Simulation summary

Calculations on a C–Al defect pair (C_Si–Al_Si) in beta-silicon nitride [P63/m, #176] (charge 0, spin 1/2, about C1 symmetry, nucleus: Si with 4 N at 1.71 to 1.75 Å, 3.32 Å from the atom with the most spin) with r2SCAN on HSE06 geometries yield a Voronoi spin population of the atom of 0.002 electrons. With RPBE//r2SCAN+rVV10, we obtain for an inhibitor layer of 1-hexyne (bound by BuCCH → C6H9* + ½ H2) on clean Cu(111) surface (1.48 nm² cell) (remark: r2SCAN+rVV10 missed its lab check on layers' densities and losses) a stepwise reaction energy per added molecule for a coverage increase from 4 to 4.7 molecules/nm² of 0.34 eV, a stepwise reaction energy per added molecule for a coverage increase from 4.7 to 5.4 molecules/nm² of 0.52 eV, a stepwise reaction energy per added molecule for a coverage increase from 5.4 to 6.1 molecules/nm² of -0.26 eV and a stepwise reaction energy per added molecule for a coverage increase from 6.1 to 6.7 molecules/nm² of 4.81 eV. Calculations on an In atom (bonded to 6 O; 3.80 Å from the defect) at an O vacancy (charge 0; the missing O was bonded to 3 In; nearest metals In at 1.8 Å, In at 2.3 Å, In at 2.3 Å, Ga at 3.6 Å and Zn at 3.6 Å) in amorphous InGaZnO4 of low density (5.53 g/cm³) with r²SCAN (remark: not checked against measurements; a learned potential made the glass; with the core hole its sign may differ) yield an initial-state In 1s core-level shift (CLS) from the mean In binding energy in the defect-free film of 0.04 eV and a change in the atom's initial-state In 1s binding energy on introducing the defect of 0.01 eV. With ωB97M-V//ωB97X-D3(BJ), we obtain for the gas-phase dissociation SnCp(OH)⁺ → SnCp + OH⁺ (remark: not checked against measurements) a dissociation energy D_0 of 9.01 eV. With r2SCAN ΔSCF on r2SCAN+rVV10 geometries, we obtain for a C atom (in CH3Zn; bonded to 3 H and Zn, and to Ni of the surface) of reacted ZnMe2 (split into CH3Zn (on Ni and Si) and CH3 (on Si)) on bare (010) surface of NiSi (space group Pnma, b < a and b < c) (coverage 0.89 per nm²) (remark: not checked against measurements; the thin slab distorts; the surface is metastable, as it has a lower form; other products may be lower) a core-level C 1s binding-energy shift (relative to C bonded to 3 H and Zn in gaseous ZnMe2, after adding the adsorbate-free surface's work function) of -1.58 eV, an initial-state part of the C 1s shift (relative to C bonded to 3 H and Zn in gaseous ZnMe2, after adding the adsorbate-free surface's work function) of 1.28 eV and a final-state (screening) part of the C 1s shift (relative to C bonded to 3 H and Zn in gaseous ZnMe2, after adding the adsorbate-free surface's work function) of -2.86 eV. Calculations on Ba-substituted perovskite SrTiO3 (4 Ba on Sr sites per 8 formula units) (one quasi-random cell, (111) film at +2% biaxial strain, space group Cc, pseudocubic axes a ≤ b ≤ c) with PBEsol on r2SCAN+rVV10 geometries (remark: not checked against measurements; for one orientation of the dopants) yield a site-averaged aa component of the Ti Born effective charge tensor of 6.16 e, a mean Born effective charge Z*_bb of Ti of 6.18 e, a mean cc component of the Born effective charge tensor of Ti of 6.18 e, a site-averaged aa component of the O Born effective charge tensor of -2.95 e, a mean Born effective charge Z*_bb of O of -2.95 e and a mean cc component of the Born effective charge tensor of O of -2.95 e. With HSE06 ΔSCF on r2SCAN+rVV10 geometries, we obtain for a Hf atom (in Cl3Hf; bonded to 3 Cl, and to 3 O of the surface) of the adsorbed product of the step O-H* + HfCl4 → O-HfCl3* + HCl on hydroxylated hexagonal La2O3(0001) surface at a coverage of 10.0 OH nm⁻² (coverage 0.83 per nm²) (remark: not checked against measurements; one of several forms of this termination; the surface is metastable, as it has a lower form; the product may have lower forms; a little less sure, as it converged slowly; less sure for a transition metal in a compound) a Hf 4f7/2 chemical shift referenced to the hafnium atom bonded to 4 Cl in the free HfCl4 molecule of -4.00 eV. Calculations on a free-standing ZrO2 slab (parent phase: polar orthorhombic Pca21, orientation: (101), cation layers: 12) (polar axis c, with 1 × (OH⁻ added on the positive face and H⁺ added on the negative face) per 37 Å² cell) with r2SCAN on r2SCAN+rVV10 geometries (remark: not checked against measurements; sensitive to the arrangement of H) yield a vacuum level offset ΔE_vac (positive polar face minus negative polar face) of 0.22 eV. Calculations on ZrO2:Al (Pca2₁, 6.25% cation-site substitution, 1.56% of O sites vacant for charge balance) ((001) film at +2% biaxial strain, one quasi-random Zr30Al2O63 cell, uniform polarization reversal with oxygen crossing the cation planes, through Pbcm) with HSE06 on r2SCAN+rVV10 geometries (remark: the polar phase is strongly distorted) yield a calculated band gap (at the transition state) of 4.63 eV. Calculations on an In atom (bonded to 4 O and 1 H; to 5 O without the defect; 1.99 Å from the defect) at an O vacancy holding one H (charge +1; as H on metal; the missing O was bonded to 2 In, 1 Ga and 1 Zn; nearest metals In at 2.1 Å, In at 2.2 Å, Ga at 2.2 Å, Zn at 2.6 Å and Zn at 3.6 Å) in In-Ga-Zn oxide (amorphous, 1:3:2 metal atomic ratio) with HSE06 on r2SCAN geometries (remark: such values missed their lab check, which had only other elements; a learned potential made the glass) yield a ¹¹⁵In NQCC (C_Q) of -137 MHz. With scalar-relativistic PBE0, we obtain for a pair of neutral V and Ag atoms in vacuum (lowest electronic state found, head-on collision, by centre-of-mass energy) (remark: not checked against measurements) a classical turning point at 1 eV of 1.966 angstrom, a classical turning point at 3 eV of 1.822 angstrom, a classical turning point at 10 eV of 1.580 angstrom, a classical turning point at 30 eV of 1.329 angstrom, a classical turning point at 100 eV of 1.050 angstrom and a classical turning point at 300 eV of 0.816 angstrom. With harmonic transition-state theory on rev-vdW-DF2, we obtain for the reaction BOC(CH3)(CHC(CH3)(O))* → acac* + B* on Rh(211) (acac: acetylacetonate) (remark: this method missed its lab check on barriers) a log₁₀ of the forward rate constant k_f (s⁻¹) at 200 °C of 0.6, a log₁₀ of the forward rate constant k_f (s⁻¹) at 300 °C of 2.8, a log₁₀ of the forward rate constant k_f (s⁻¹) at 400 °C of 4.4 and a common logarithm of the rate constant of the back reaction in s⁻¹ per site, at 300 °C and unit coverages of 5.6. With transition-state theory on HSE06-D3(BJ)//r2SCAN+rVV10 with a CCSD(T) cluster correction, we obtain for the reaction GeCl2(g) → GeCl2* (addition to dangling bonds; the Ge atom bridges the two sites) at two bonded surface atoms (bare Ge and bare Ge) on otherwise hydrogen-terminated Si(110) surface (1.25 nm² cell) (remark: r2SCAN+rVV10 missed its lab check on barriers; a barrierless path may exist) a log k (base 10, s⁻¹) referenced to the adsorbed state, T = 1000 °C of 11.6. Calculations on a Ga atom (bonded to 4 O; to 5 O without the defect; 2.18 Å from the defect) at interstitial H (charge -1; as a hydroxyl; nearest metals Ga at 2.2 Å, Ga at 2.7 Å, Ga at 3.0 Å, Ga at 3.2 Å and Ga at 3.3 Å) in Ga2O3 with an amorphous structure with r²SCAN (remark: not checked against measurements; a learned potential made the glass; metals trap two of the electrons, and in HSE06 such forms are almost never as stable as charge +1; includes a lasting rearrangement of the glass; without the cell's charged background, about 0.2 eV higher per unit of positive charge; with the core hole its sign may differ) yield an initial-state Ga 1s core-level shift (CLS) from the mean Ga binding energy in the defect-free film of 0.18 eV and a change in the atom's initial-state Ga 1s binding energy on introducing the defect of -0.12 eV. Calculations on gaseous NiPr2 (name: diisopropylaminyl radical) with ωB97M-V//ωB97X-D3(BJ) yield an adiabatic electron affinity (AEA) of 0.74 eV. With r2SCAN + Boltzmann transport with a constant mean free path, we obtain for LuNi4Sn [F-43m, #216] (r2SCAN structure) (remark: this method missed its lab check; the bands' parts of the mean Hall coefficient nearly cancel, so unequal scattering could change even its sign) an apparent charge-carrier density from the modulus of the mean Hall constant at 295 K of 18.6 ×10²² cm⁻³ and a Hall mobility at 295 K normalized to a 1 nm mean free path of 0.213 cm²/(V s). With ωB97M-V//ωB97X-D3(BJ), we obtain for the dissociative attachment process e + NbF5(OH2) → F⁻ + NbF4(OH2) in the gas phase (remark: not checked against measurements) a minimum energy thermochemically required for the reaction at 0 K of 1.97 eV. Calculations on the gas-phase dissociation CF2=CFCH=CH2⁻ → CH2CHCCF2 + F⁻ (parent molecule: 1,1,2-trifluoro-1,3-butadiene) with ωB97M-V//ωB97X-D3(BJ) (remark: not checked against measurements) yield a dissociation energy D_0 of 1.53 eV. With ωB97M-V//r2SCAN+rVV10, we obtain for the reaction O-SiCl3* + H2O + H2O → O-SiCl2(OH)* + HCl + H2O (co-reactant's ligand exchange; following O-H* + SiCl4 → O-SiCl3* + HCl; the grafted Si is bonded to one O of the surface) on silanol-terminated SiO2(101) in the α-cristobalite structure, α_OH = 4.9 OH/nm² (single silanols only) (1.63 nm² cell) (remark: not checked against measurements) a joint adsorption energy of the two molecules in the pre-reaction state, bound if negative of -1.37 eV, a reaction energy from separated reactants to separated products of -0.12 eV, an overall reaction energy at the best site found, separated reactants to separated products of -0.46 eV, an energy of the adsorbed products relative to the separated reactants, before desorption of -0.98 eV and a combined desorption energy of both gas-phase products of 0.87 eV. With r²SCAN, we obtain for Mo substituting for Al in zinc-blende aluminum phosphide (remark: the spin is unsure) a number of unpaired electrons in the +1 charge state of 2 and a m_loc(Mo), q = +1, PAW-sphere projection of 1.63 μB. Calculations on the step in which adsorbed Al(C2H5)3 and adsorbed ScI3 react to give adsorbed Al(C2H5)3I and adsorbed ScI2 on Al/Sc-terminated Al3Sc(111) with r2SCAN+rVV10//rev-vdW-DF2 (remark: this method puts whole depositions too far uphill) yield a reaction energy with each species adsorbed separately of 1.10 eV. With GGA-PBEsol, we obtain for the band of the symmetric N-H stretch of NH2 bonded to Si (4 modes per cell) at the reacting site before the step N-H* + MoO2Cl2 → N-MoO2Cl* + HCl on Si(100)-2×1 saturated with one NH2 and one H per dimer (NH2 groups aligned on one side of the row) (1.2 nm² cell) an intensity-weighted ⟨ν̃_harm⟩ of 3390 cm-1. With r2SCAN on r2SCAN+rVV10 geometries, we obtain for a free-standing Hf0.5Zr0.5O2 slab (parent phase: polar orthorhombic Pca21, orientation: (011), cation layers: 12) (polar axis c, Hf and Zr in alternate planes, with 1 × (OH⁻ added on the positive face and H⁺ added on the negative face) per 37 Å² cell) (remark: not checked against measurements) a surface energy per unit area (mean of both faces, relative to the crystal and free H2O at 0 K) of 1.18 J m-2, an E_rel w.r.t. monoclinic P21/c bulk and H2O(g) at 0 K of 284.1 meV per cation and a parent bulk phase energy with the monoclinic (P21/c) bulk set to zero of 54.6 meV per cation. With B2GP-PLYP-D3(BJ)//ωB97X-D3(BJ), we obtain for the gas-phase dissociative electron attachment e⁻ + OsMe → Os + CH3⁻ (remark: not checked against measurements) a minimum energy thermochemically required for the reaction at 0 K of 2.53 eV.